Calculated properties

DFT-HSE06 predicts that ScMnPb [P63/mmc] (remark: doubtful) has a highest zone-centre vibration of the computed cell of 195.0 cm⁻¹ and an energy of mixing from Sc2Pb and Mn2Pb in the P63/mmc structure of -120.3 meV/atom. DFT-HSE06 predicts that Ga2AlAsS3 [Cm] has a highest zone-centre vibration of the computed cell of 507.6 cm⁻¹. DFT (LDA) gives Mg2TeS [Cm] a highest zone-centre vibration of the computed cell of 350.1 cm⁻¹. PET-MAD-S 1.6 (machine-learned potential) gives Ta2AlC [Cm] a highest zone-centre vibration of the computed cell of 654.3 cm⁻¹. DFT-r2SCAN gives L12 scandium trialuminide a highest zone-centre vibration of the computed cell of 353.5 cm⁻¹, a Poisson's ratio (Hill average) of 0.169, a longitudinal speed of sound in a polycrystal of 8.102 km/s, a transverse speed of sound in a polycrystal of 5.114 km/s and an elastic Debye temperature of 650.8 K. In the lab, ScAl3 (Pm-3m) shows a Poisson's ratio of 0.22 (L1_2, 298 K). SevenNet-l3i5+D3(BJ) (machine-learned potential) predicts that Br4PbZn [P2/m] has a highest zone-centre vibration of the computed cell of 152.9 cm⁻¹. MACE-MPA-0 (machine-learned potential) gives Tl2MnSnSe4 [I-42m] (on the lattice of Tl2MnSnTe4) a highest zone-centre vibration of the computed cell of 215.3 cm⁻¹. HSE06+D3(BJ) gives Br4MgV [P2/m] a highest zone-centre vibration of the computed cell of 295.4 cm⁻¹ and a largest spin moment on one atom of 2.706 μB. DFT-PBEsol predicts that InNiSe2 [P-6m2] has a highest zone-centre vibration of the computed cell of 208.4 cm⁻¹. DFT-r2SCAN gives AlBi3Ga2H3Rb3 [R3] (remark: doubtful) a highest zone-centre vibration of the computed cell of 1609 cm⁻¹. MACE-MPA-0 (machine-learned potential) predicts that anti-NiAs-type HMo has a highest zone-centre vibration of the computed cell of 1080 cm⁻¹. DFT-HSE06 gives P4SiSnZn2 [I-4] a highest zone-centre vibration of the computed cell of 469.9 cm⁻¹.